Calculated properties

## Rh2WO6 (P42/mnm)
HSE06 hybrid DFT results
calculated band gap: 1.22 eV

## Sc4Pd5Ag (P4/mmm), (110) surface, 4.7 Å film
DFT (PBEsol) results
calculated band gap: 0.00 eV

## (100) LaRhGeO surface (P4/nmm), 10.3 Å thick film
DFT (PBEsol) results
calculated band gap: 0.00 eV

## PbBiSbO6 (P312)
SCAN results
calculated band gap: 1.14 eV